Computed values

AgMgBr3 (#162) by r²SCAN+rVV10 shifted to the HSE06 gap → energy at which direct absorption first reaches 1 per micrometre 4.09 eV, calculated absorption onset relative to the band gap 0.09 eV, energy at which direct absorption first reaches 10 per micrometre 4.85 eV, α at 589 nm (direct transitions only) 0.00 per μm, ideal solar cell efficiency η (thickness L = 0.5 μm, direct absorption) 0.0 %
MnCoGe (#189) by r²SCAN → ε2^inter(3 eV) 14, ε2^inter(5 eV) 9.3